IrO(CHD)(ad) → IrO(ad) + CHD(ad) on iridium (111), chd: 1,3-cyclohexadiene | harmonic transition-state theory on RPBE//rev-vdW-DF2 (remark: an adsorbate's ring lies on the surface, and has nearly left its metal) | log10 of the forward rate constant in s⁻¹ (200 °C) -4.6 | log10 of the forward rate constant in s⁻¹ (300 °C) -1.7 | log10 of the forward rate constant in s⁻¹ (400 °C) 0.4
MoO2Cl2* → MoOCl2* + O* on I-precovered, Si-terminated tetragonal MoSi2(112) (5.6 I/nm²), 1.24 nm² cell | harmonic transition-state theory on r2SCAN+rVV10//rev-vdW-DF2 (remark: the same calculation in rev-vdW-DF2 missed its lab check on clean surfaces' barriers; the surface itself rearranges; the layer rearranges into a higher form than its reference, and a lower one may exist; the search may have missed a lower arrangement of the layer; may be too fast, as any rise to the separated fragments isn't counted) | log10 of the forward rate constant in s⁻¹ (200 °C) 7.9 | log10 of the forward rate constant in s⁻¹ (300 °C) 8.9 | log10 of the forward rate constant in s⁻¹ (400 °C) 9.5 | log10 of the reaction probability per collision from the gas (300 °C, if the layer doesn't block it) 0.0
the reaction Co(acac)2* → Co(CH3C(O)CHC(CH2)O)(acac)* + H* on Co/Si-terminated CoSi(100) precovered with 14.1 Si per nm², 1.56 nm² cell, acac: acetylacetonate | harmonic transition-state theory on optB88-vdW//rev-vdW-DF2 (remark: the same calculation in rev-vdW-DF2 missed its lab check on clean surfaces' barriers; the surface itself rearranges; an adsorbed state may be short-lived; may be too fast, as any rise to the separated fragments isn't counted) | log10 of the forward rate constant in s⁻¹ (200 °C) 1.2 | log10 of the forward rate constant in s⁻¹ (300 °C) 3.1 | log10 of the forward rate constant in s⁻¹ (400 °C) 4.5
dissociation of adsorbed CH3OH into adsorbed CH2OH and H on O-precovered Ru(10-15) (8.9 O atoms per nm²), 1.35 nm² cell | harmonic transition-state theory on RPBE//rev-vdW-DF2 (remark: the layer rearranges into a higher form than its reference, and a lower one may exist; the search may have missed a lower arrangement of the layer) | log10 of the forward rate constant in s⁻¹ (200 °C) 3.2 | log10 of the forward rate constant in s⁻¹ (300 °C) 4.7 | log10 of the forward rate constant in s⁻¹ (400 °C) 5.8 | log10 of the backward rate constant in s⁻¹ (300 °C, per site at unit coverages) 11.6
reaction Ru(dmbd)(CO)3* → Ru(dmbd)(CO)2* + CO* on Al-terminated RuAl(100) precovered with 14.9 Al per nm², 1.61 nm² cell, dmbd: 2,3-dimethylbutadiene | harmonic transition-state theory on RPBE//rev-vdW-DF2 (remark: the surface itself rearranges; an adsorbed state may be short-lived; the saddle has no imaginary mode on a rigid slab; the layer is metastable; the saddle is mainly another motion than the bond's breaking; may be too fast, as any rise to the separated fragments isn't counted; the reactant is unbound in this method, so this means little) | log10 of the forward rate constant in s⁻¹ (200 °C) 7.0 | log10 of the forward rate constant in s⁻¹ (300 °C) 8.0 | log10 of the forward rate constant in s⁻¹ (400 °C) 8.7
Si2H6* → SiH3SiH2* + H* step on Si-terminated NiSi2(111) at a PF3 precoverage of 1.7 nm⁻², 1.15 nm² cell | harmonic transition-state theory on optB88-vdW//rev-vdW-DF2 (remark: the same calculation in rev-vdW-DF2 missed its lab check on clean surfaces' barriers) | log10 of the forward rate constant in s⁻¹ (200 °C) 6.3 | log10 of the forward rate constant in s⁻¹ (300 °C) 7.3 | log10 of the forward rate constant in s⁻¹ (400 °C) 8.0 | log10 of the reaction probability per collision from the gas (300 °C, if the layer doesn't block it) -3.4
H transfer from adsorbed N2H4 to adsorbed acac, giving Hacac* + NH2NH*, on Rh(100), Hacac: acetylacetone (enol), acac: acetylacetonate | harmonic transition-state theory on optB88-vdW//rev-vdW-DF2 (remark: the same calculation in rev-vdW-DF2 missed its lab check on barriers; a lower minimum lies just before the saddle) | log10 of the forward rate constant in s⁻¹ (200 °C, per site at unit coverages) 8.9 | log10 of the forward rate constant in s⁻¹ (300 °C, per site at unit coverages) 9.5 | log10 of the forward rate constant in s⁻¹ (400 °C, per site at unit coverages) 9.8
the reaction Mo(cyclo[C(CH2CH2)CHCHCHCH])* → Mo* + cyclo[C(CH2CH2)CHCHCHCH]* on Mo(110) | harmonic transition-state theory on r2SCAN+rVV10//rev-vdW-DF2 (remark: the same calculation in rev-vdW-DF2 missed its lab check on barriers; an adsorbate's ring lies on the surface, and has nearly left its metal; the barrier may be far too high, as the path may not begin at the reactant's lowest pose) | log10 of the forward rate constant in s⁻¹ (200 °C) 6.7 | log10 of the forward rate constant in s⁻¹ (300 °C) 7.8 | log10 of the forward rate constant in s⁻¹ (400 °C) 8.5
SiBrI2_ad → SiI2_ad + Br_ad on TiSi2(021) (C49 phase, Si termination, axes b > c > a) | harmonic transition-state theory on RPBE//rev-vdW-DF2 (remark: the surface itself rearranges; an adsorbate has partly split) | log10 of the forward rate constant in s⁻¹ (200 °C) 8.0 | log10 of the forward rate constant in s⁻¹ (300 °C) 8.8 | log10 of the forward rate constant in s⁻¹ (400 °C) 9.5
elementary step SiH3N(CH3)2* → N(CH3)2* + SiH3* on NiSi(111) (Ni/Si termination) precovered with 1.7 CH2CHCH2 per nm², 1.16 nm² cell | harmonic transition-state theory on r2SCAN+rVV10//rev-vdW-DF2 (remark: the same calculation in rev-vdW-DF2 missed its lab check on clean surfaces' barriers; an adsorbed state may be short-lived; may be too fast, as any rise to the separated fragments isn't counted) | log10 of the forward rate constant in s⁻¹ (200 °C) 11.0 | log10 of the forward rate constant in s⁻¹ (300 °C) 11.3 | log10 of the forward rate constant in s⁻¹ (400 °C) 11.6
the reaction SiH2I2* → SiHI2* + H* on Si-terminated IrSi(011) (axes b < a < c) precovered with 7.6 Si per nm², 1.57 nm² cell | harmonic transition-state theory on RPBE//rev-vdW-DF2 (remark: the reactant is unbound in this method, so this means little) | log10 of the forward rate constant in s⁻¹ (200 °C) 9.9 | log10 of the forward rate constant in s⁻¹ (300 °C) 10.3 | log10 of the forward rate constant in s⁻¹ (400 °C) 10.6
reaction Al(CH3CH(CH2)CH3)2Cl* → Al(CH3CH(CH2)CH3)Cl* + CH3CH(CH2)CH3* on Al/Cu-terminated η2-CuAl(001) (axes b < c < a) | harmonic transition-state theory on rev-vdW-DF2 (remark: this method missed its lab check on barriers; no saddle was found on the path) | log10 of the forward rate constant in s⁻¹ (200 °C) 12.0 | log10 of the forward rate constant in s⁻¹ (300 °C) 12.4 | log10 of the forward rate constant in s⁻¹ (400 °C) 12.6 | log10 of the backward rate constant in s⁻¹ (300 °C, per site at unit coverages) 10.6 | log10 of the reaction probability per collision from the gas (300 °C) 0.0